{"compound": "wurtzite AlN", "space_group": "P63mc", "system": "Na on Al's site, charge +1, spin 3/2, about C3v symmetry, nucleus: Al with 4 N at 1.87 to 1.88 Å, 1.88 Å from the atom with the most spin, mean of 6 alike", "method": "DD-PBE0 on HSE06 geometries", "quadrupole coupling eQVzz/h of ²⁷Al [MHz]": 3.71, "net spin on the atom (in its Voronoi cell) [electrons]": -0.003}